Calculated properties

Crystal	Symmetry	System	Functional	M$_{tot}$ per cell [Bohr magnetons]	Largest local magnetic moment (spin contribution) [Bohr magnetons]
RbMnI$_3$	P6$_3$/mmc	$\mathrm{Co_{Mn}}$, substituted fraction x = 1/6	DFT (PBEsol)	2	4.249
CuAsO$_4$	C2/c	$\mathrm{V_{Cu}}^{0}$, 36-atom simulation cell	DSH	3	0.728
tetradymite-type Sb$_2$SeTe$_2$	R$\bar{3}$m	$\mathrm{Mn_{Sb}}$, substituted fraction x = 1/14	vdW-DF2	4	3.922
Zn$_3$GeTe$_2$F$_6$	C2	$\mathrm{F_{i}}^{0}$, 36-atom simulation cell	DFT (r2SCAN)	1	0.438